Simulation summary

clean W(110) surface, Mo(CO)6 adsorbed on a full inhibitor layer of 1-octanethiol (bound by OctSH → C8H17S* + ½ H2; 6.1 per nm²), 1.48 nm² cell, gas at 10 Pa / transition-state theory on rev-vdW-DF2//r²SCAN+rVV10 (remark: not checked against measurements; with estimated vibrations) / log10 of the equilibrium fractional coverage by the intact molecule, ignoring reactions (250 °C): -10.9
amorphous HfO2 with 6.7×10¹⁴ OH/cm², reaction GeCl4 → GeCl3* + Cl*, 1.19 nm² cell / r²SCAN+rVV10 (remark: one patch of a glass that a learned potential made) / Bader charge of the reacting Hf atom at the transition state: 2.69 e / Bader charge of the reacting O atom at the transition state: -1.25 e / Bader charge of the reacting Ge atom at the transition state: 2.19 e / Bader charge of the reacting Cl atom at the transition state: -0.75 e
clean Ru(0001) surface, reaction C6H9* + H2O → BuCCH + OH* at a full inhibitor layer of 1-hexyne (bound by BuCCH → C6H9* + ½ H2; 6.3 per nm²), 1.57 nm² cell / r²SCAN+rVV10 / H-C distance at the transition state (a bond that the reaction forms): 1.38 Å / O-H distance at the transition state (a bond that the reaction breaks): 1.22 Å / C-Ru distance at the transition state (a bond that the reaction breaks, shortest of 5): 2.03 Å / C-Ru distance at the transition state (a bond that the reaction breaks, longest of 5): 2.19 Å / lower bound on the transition state's imaginary frequency: 1575 cm-1 / zero-point correction to the transition-state energy (relative to the separated reactants): -0.15 eV
amorphous SiO2 with 4.1×10¹⁴ OH/cm², reaction [C6H5O]* + MoO2Cl2 → Cl* + [C6H5O]MoO2Cl at a full inhibitor layer of phenol (bound by phenol + OH* → C6H5O* + H2O; 4.1 per nm²), 1.45 nm² cell / r²SCAN+rVV10 (remark: not checked against measurements; one patch of a glass that a learned potential made; the slab has a lower form) / transition-state energy (relative to the separated reactants): 1.54 eV / activation barrier (from the adsorbed state): 2.03 eV / reaction energy (from the separated reactants to the adsorbed products): 0.47 eV / reaction energy (from the separated reactants to the separated products): 1.18 eV
bare Cu(111), (1-ethyl-1,4-cyclohexadiene)(ethylbenzene)ruthenium adsorbed on a full inhibitor layer of acetylacetone (enol) (bound by Hacac → C5H7O2* + ½ H2; 2.7 per nm²), less one molecule per cell,, 1.48 nm² cell / rev-vdW-DF2//r²SCAN+rVV10 (remark: not checked against measurements; the inhibitors move aside, over an unknown barrier) / molecular adsorption energy (negative if bound): -0.97 eV
bare TiN(100), tricarbonyl(trimethylenemethane)ruthenium adsorbed on a full inhibitor layer of 1,3-diisopropylimidazol-2-ylidene (bound by IiPr → C9H15N2* + ½ H2; 1.7 per nm²), less one molecule per cell,, 1.78 nm² cell, gas at 10 Pa / transition-state theory on r²SCAN+rVV10 (remark: not checked against measurements; with estimated vibrations) / log10 of the equilibrium fractional coverage by the intact molecule, ignoring reactions (250 °C): -1.6
amorphous WO3 slab with a surface OH density of 4.1 per nm², modeling the native oxide on tungsten, reaction C2H5O* + H2 → EtOH + H* at a full inhibitor layer of ethanol (bound by EtOH + OH* → C2H5O* + H2O; 3.4 per nm²), 1.46 nm² cell, gas at 10 Pa / transition-state theory on ωB97M-V//r²SCAN+rVV10 (remark: r2SCAN+rVV10 missed its lab check on layers' densities and losses; one patch of a glass that a learned potential made; the loss may only thin the layer) / log10 of the net rate per site in s⁻¹, ignoring competing reactions (150 °C): -22.4 / log10 of the net rate per site in s⁻¹, ignoring competing reactions (250 °C): -17.6 / log10 of the net rate per site in s⁻¹, ignoring competing reactions (350 °C): -14.4 / log10 of the net rate per site in s⁻¹, ignoring competing reactions (450 °C): -12.1
amorphous Si3N4 with surface densities of 4.3 NH2 and 4.3 NH per nm², reaction N-H* + Hf(NMe2)4 → N-Hf(NMe2)3* + HNMe2 (Hf(NMe2)4 = tetrakis(dimethylamido)hafnium) at a full inhibitor layer of (3-aminopropyl)triethoxysilane (bound by APTES → SiC9H22NO3* + H*; 1.7 per nm²), 1.16 nm² cell / r²SCAN+rVV10 (remark: an unconfirmed saddle; one patch of a glass that a learned potential made; the reference layer relaxed to a lower form; the slab has a lower form) / reacting H-N distance at the transition state (shorter of two): 1.20 Å / reacting H-N distance at the transition state (longer of two): 1.41 Å / reacting Hf-N distance at the transition state (shorter of two): 2.35 Å / reacting Hf-N distance at the transition state (longer of two): 2.36 Å
amorphous Al2O3 with 7.2×10¹⁴ OH/cm², reaction O-[C3H9Si]* + MoO2(acac)2 → O-MoO(acac)2(O[C3H9Si])* (MoO2(acac)2 = bis(acetylacetonato)dioxomolybdenum) at a full inhibitor layer of (dimethylamino)trimethylsilane (bound by SiMe3(NMe2) + H* → SiC3H9* + C2H7N; 2.7 per nm²), less one molecule per cell,, 1.11 nm² cell / optB88-vdW//r²SCAN+rVV10 (remark: not checked against measurements; an unconfirmed saddle; one patch of a glass that a learned potential made; the slab has a lower form) / transition-state energy (relative to the separated reactants): 0.68 eV